Simulation summary

Crystal, Symmetry, System, Method, Electronic DOS in a window of about ±0.4 eV centered on the Fermi energy [states/eV per atom]
YAuBi2, P4/mmm, "neutral yttrium on the bismuth site, 32-atom host supercell", DFT (LDA), 0.461
NaSr2Ta3O9, P-3m1, "neutral sodium on the strontium site, 30-atom host supercell", BEEF-vdW, 0.179
VMoPtNi, Pmmm, "substitutional niobium impurity at the vanadium site, 1 of 8 replaced", hybrid DFT (HSE06), 0.601
NbW3, P42/mmc, "Sn substituting for Nb, 1 in 8", hybrid DFT (HSE06), 0.455